Computed values

When tetragonal ordered Mg0.6Hg0.4Se [I-4m2] is calculated with NEVPT2, the Co²⁺ ⁴A_2 → ⁴T_1(F) transition energy is 0.709 eV and the ⁴T1(P) crystal-field transition energy of divalent cobalt is 2.28 eV.
We ran NEVPT2 on MgCd2ZnSe4 [I-4] and found that its Co²⁺ ⁴A_2 → ⁴T_1(F) transition energy is 0.695 eV and its ⁴T1(P) crystal-field transition energy of divalent cobalt is 2.26 eV.
When beta-NaFeO2-type MgSnN2 is calculated with NEVPT2, the Co²⁺ ⁴A_2 → ⁴T_1(F) transition energy is 0.847 eV and the ⁴T1(P) crystal-field transition energy of divalent cobalt is 2.38 eV.
When AgHg2BS4 [Pmn21] is calculated with NEVPT2, the Co²⁺ ⁴A_2 → ⁴T_1(F) transition energy is 0.81 eV and the ⁴T1(P) crystal-field transition energy of divalent cobalt is 2.35 eV.